Calculated properties

| compound | symmetry | theory | formation energy referenced to the Amm2 phases of CdHg3S2Te2 and CdHg3S2Se2 [meV/atom] |
|---|---|---|---|
| CdHg3S2TeSe | Amm2, No. 38 | HSE06 | 15.68 |